Q: What does r2SCAN meta-GGA give for Pd on Zr's site in amorphous Ru50Zr50 (mean over sites) (remark: not checked against measurements; a learned potential made the glass; some hops end in hardly any well; only 1 site gave a value; sites were chosen for an easy hop of the host's atom)?
A: The barrier to hop into a neighbouring Zr vacancy is 0.39 eV.